Simulation summary

Within r2SCAN+rVV10, InYS3 [R-3] is found to have a ΔE_f of -1.6 eV per atom.
KNO6S [P3] was studied in HSE06, where its theoretical bandgap energy equals 2.0 eV.
Within PBEsol, IrBaP [P2_13] is found to have a resistivity ρ at 300 K of 67 μΩ-cm.
Within r2SCAN+rVV10, GaBa2O3F [I4mm] is found to have a ΔE_f of -3.0 eV per atom.